Relaxed structures from a DFT study of the recoil ejection of CuN from the surface of initially bare Cu(111), then modified (added N: 6.1 per nm²); 1 Cu-N and 3 N-Cu bonds to the surface and whose Cu is outermost

They can include metastable forms, forms that only their symmetry keeps from distorting, and reference structures, such as a clean host or a free molecule. Many lattices were held, and may come from another functional. Learned potentials proposed many of the starting structures, and made any amorphous part.

A slab (60 Cu and 4 N atoms), relaxed in r2SCAN with the first 24 atoms held:
64
Lattice="8.7209 0 0 -4.3605 7.5525 0 0 0 23.4" pbc="T T F"
Cu 2.907 0 2
Cu 7.267 0 2
Cu 0.727 1.259 2
Cu 5.087 1.259 2
Cu -1.454 2.518 2
Cu 2.907 2.518 2
Cu 0.727 3.776 2
Cu 5.087 3.776 2
Cu -1.454 5.035 2
Cu 2.907 5.035 2
Cu -3.634 6.294 2
Cu 0.727 6.294 2
Cu 1.454 0 4.056
Cu 5.814 0 4.056
Cu -0.727 1.259 4.056
Cu 3.634 1.259 4.056
Cu 1.453 2.518 4.056
Cu 5.814 2.518 4.056
Cu -0.727 3.776 4.056
Cu 3.634 3.776 4.056
Cu -2.907 5.035 4.056
Cu 1.453 5.035 4.056
Cu -0.727 6.294 4.056
Cu 3.634 6.294 4.056
Cu 2.189 1.256 6.149
Cu 6.551 1.262 6.148
Cu 4.337 2.52 6.112
Cu 6.517 3.721 6.138
Cu 2.166 3.766 6.142
Cu 0.025 5.02 6.073
Cu 4.354 5.023 6.126
Cu -2.188 6.302 6.095
Cu 2.18 6.291 6.122
Cu -0.026 7.536 6.112
Cu 4.353 7.522 6.101
Cu -0.023 2.518 6.168
Cu -1.376 5.031 8
Cu 0.694 1.168 8.092
Cu 5.017 1.269 8.077
Cu 2.855 2.546 8.239
Cu 5.076 3.776 8.193
Cu 2.864 5.081 8.174
Cu 5.113 6.219 8.188
Cu 0.729 6.294 8.17
Cu 2.914 7.541 8.191
Cu 0.717 3.767 8.274
Cu -1.479 7.478 8.301
Cu -1.444 2.506 8.488
N 3.664 3.186 10.017
Cu 5.678 0.241 10.052
Cu -2.189 4.698 10.12
Cu 1.149 1.982 10.214
Cu 3.402 1.195 10.305
Cu 4.229 5.099 10.354
Cu -0.444 6.301 10.443
Cu -2.887 7.103 10.422
N -1.505 2.62 10.513
Cu 5.382 2.654 10.451
Cu 2.086 4.094 10.515
Cu 7.871 0.877 10.733
Cu -0.246 3.816 11.123
N 4.163 6.777 11.239
N 0.853 5.252 11.359
Cu 2.396 6.267 11.519
